First-principles data

unsupported (112) nanosheet comprising 8 cationic layers of t-Hf0.5Zr0.5O2 (P42/nmc), Miller indices referred to a 3.6 × 3.6 × 5.2 Å cell, alternating Hf and Zr planes, 1×2 supercell, clean surfaces
functional: r²SCAN+rVV10
remark: not checked against measurements; the film left that phase as it relaxed, and what it became depends on the search
ECN of cation layer 1 from each surface, averaged over the two sides: 5.3
ECN of cation layer 2 from each surface, averaged over the two sides: 6.6
ECN of cation layer 3 from each surface, averaged over the two sides: 6.9
ECN of cation layer 4 from each surface, averaged over the two sides: 6.8